Y₆As₅ in C2/m; r2SCAN meta-GGA; G: 49 GPa; Young's modulus: 119 GPa
magnesium indium oxide in Imma; r2SCAN+rVV10; atomic volume: 12 Å^3/atom
KCuTiSe3 in P21/m; r2SCAN meta-GGA; G: 20 GPa; Young's modulus: 52 GPa
SbSeI in Pnma, (100) surface; r2SCAN+rVV10; surface formation energy: 0.2 J m⁻²
Y₂Ni₄ZnSi₃ in P4̄m2, (100) facet, treated as non-magnetic; r2SCAN meta-GGA; surface formation energy: 1.8 J m⁻²
ZrNb₂C₃ in P3̄m1, spin-orbit: if heavy; r2SCAN meta-GGA; logarithmic average phonon frequency ω_log: 29.0 meV; clean-limit London penetration depth (r2SCAN, with any spin-orbit correction): 48 nm; ξ_0 (clean limit, r2SCAN + any SOC correction): 65 nm; r2SCAN pairing gap variation over the Fermi surface, with spin-orbit correction if any: 19 %; λ × mean-squared phonon energy from r2SCAN (SOC correction included, if any): 1235 meV²
Ba₄ZrO₆ in R3̄c; Boltzmann equation in r2SCAN; relative coherence contribution to the lattice thermal conductivity at 300 K (BTE, r2SCAN): 19.16 %; κ_L anisotropy (max/min) at 300 K from the r²SCAN phonon BTE: 1.53; smallest principal value of the lattice thermal conductivity tensor at 300 K from the Boltzmann transport equation with r²SCAN: 1.75 W/(m·K); average phonon broadening relative to mode frequency at 300 K from the BTE with the r2SCAN functional: 3.30 %; isotropic average of the lattice thermal conductivity tensor at 300 K (Boltzmann transport, r2SCAN meta-GGA): 2.05 W/(m·K)
AgAl₃As₂Se₂ in P4̄m2; Boltzmann equation in the hybrid HSE06; κ_C/(κ_P + κ_C) at 300 K (phonon BTE, HSE06): 3.47 %; κ_L,max/κ_L,min at 300 K (HSE06, BTE): 3.03; lattice thermal conductivity along the least conductive direction at 300 K (BTE, HSE06): 1.36 W/(m·K); mean relative phonon linewidth at 300 K (BTE, HSE06): 2.24 %; direction-averaged lattice thermal conductivity κ_lat at 300 K from the HSE06 phonon BTE: 3.21 W/(m·K); HSE06 mean lattice thermal conductivity κ_lat at 300 K including boundary scattering in 20 nm grains: 1.62 W/(m·K)